Within PBE+U, Co3P2O9 (I4cm, No. 108) is found to have a highest spin moment of any atom of 2.820 μB.